Simulation summary

r2SCAN run on GeSiO₄ (space group Cmmm), neutral Ge vacancy defect (Vac_{Ge}), 24-atom supercell, referenced to the pure elements finished: energy of formation = 11.61 eV
r2SCAN+rVV10 run on WReS₃Te (space group P2₁/m) finished: formation energy from the elements = -0.52 eV/atom
LDA run on MgCdZnO₃ (space group Cm) finished: direction-averaged hole mass mh (harmonic mean) = 0.581 mₑ
PBE run on C49 hafnium disilicide (space group Cmcm) finished: DOS within ~0.2 eV of EF = 0.230 states/eV per atom